crystal, system, theory, remark, final-state (screening) part of the Zn 2p3/2 shift (relative to the substrate's own line) [eV]
"hydroxylated wurtzite ZnO(0001), with 5.6 bridging OH per nm²", "surface Zn atom (bonded to 4 O; 1.3 Å below the adsorbate-free surface's top heavy atom; one of 2 alike) beside reacted iPrOH (split into C3H7O (on Zn) and H (on O)), coverage 0.92 per nm²", r2SCAN ΔSCF on r2SCAN+rVV10 geometries, the slab has an unscreened polarization field; other products may be lower, 0.20